Computed values

r²SCAN ΔSCF on HSE06 geometries gives a Zr atom (bonded to 6 O at 2.07 to 2.61 Å; 2.2 Å from the defect's centre; 1.6 Å into the amorphous ZrO2 from the interface) at an O vacancy (charge +1; spin moment 1 μB; 1.8 Å into the amorphous ZrO2 from the interface) in a stack of amorphous ZrO2 on an amorphous Al2O3 substrate (remark: atoms' shifts narrowly missed their lab check; one small model of the interface; the mean of any spin-split line) a Zr 3d core-level shift with respect to the mean binding energy in the interior of a-ZrO2 without the defect of -0.83 eV.
HSE06 ΔSCF on r²SCAN geometries predicts that La on Zr's site next to a vacancy of O in HfZrO4 in Pc (polar orthorhombic phase, Hf and Zr in alternate (001) planes, charge -1, on the O site with 2 Zr at 2.04 to 2.16 Å and 1 Hf at 2.13 Å, atom: Zr with 6 O at 2.03 to 2.27 Å, 2.2 Å from the defect) (remark: such values missed their lab check, which had only other elements) has a Zr 3d XPS chemical shift relative to the defect-free host of -1.48 eV.
PBEsol ΔSCF on HSE06 geometries predicts that a Zr atom (bonded to 6 O at 1.98 to 2.30 Å; 2.4 Å from the defect's centre; 3.2 Å into the amorphous Hf0.5Zr0.5O2 from the SiO2/Hf0.5Zr0.5O2 interface nearest the channel's lower face) at an O vacancy (charge +2; 0.9 Å into the amorphous Hf0.5Zr0.5O2 from the SiO2/Hf0.5Zr0.5O2 interface nearest the channel's lower face) in a stack of Hf0.5Zr0.5O2/SiO2 gate stack on Si(001) (remark: atoms' shifts narrowly missed their lab check; one small model of the interface; includes a wider rearrangement of the stack; atoms move off their sites; a final state kept from drawing electrons into an empty level) has a Zr 3d core-level shift with respect to the mean binding energy in the interior of a-Hf0.5Zr0.5O2 without the defect of 0.18 eV, a Zr 3d initial-state shift with respect to the average binding energy in the interior of the amorphous Hf0.5Zr0.5O2 without the defect of 0.24 eV and a Zr 3d binding energy shift arising from final-state effects, relative to the average line inside the amorphous Hf0.5Zr0.5O2 in the absence of the defect of -0.06 eV.
r²SCAN ΔSCF on HSE06 geometries gives a Zr atom (bonded to 1 H at 1.90 Å and 6 O at 2.16 to 2.30 Å; bonded to the added H; 1.3 Å into the orthorhombic Hf0.5Zr0.5O2 from the interface) at an O vacancy with added 2 H (charge -2; 0.1 Å into the amorphous SiO2 from the interface) in a stack of orthorhombic-phase (100) Hf0.5Zr0.5O2 on top of a-SiO2 (remark: atoms' shifts narrowly missed their lab check; one small model of the interface; the alloy is an ordered stand-in) a Zr 3d XPS shift relative to the mean line of pristine orthorhombic Hf0.5Zr0.5O2 of -1.88 eV.
PBEsol ΔSCF on r²SCAN geometries gives Si on Al's site next to Zr on Al's site in α-Al2O3 in R-3c (charge 0, atom: Zr with 6 O at 2.04 to 2.18 Å and 1 Si at 2.52 Å, part of the defect) (remark: such values missed their lab check, which had only other elements) a Zr 3d XPS chemical shift vs. Zr on the Al site (q = +1) of -2.40 eV.